zincblende SiGe, v_Si–H_i pair, an ordered alloy, charge -1, C3v symmetry, local vibrational mode: the 2nd highest of 2, a bend or wag of H across its bond to Ge, 2-fold degenerate
functional: HSE06 at r2SCAN's lattice
remark: the ground state's spin is unsure; another spin is lower in r2SCAN
harmonic wavenumber (64-site cell, one k-point): 558 cm-1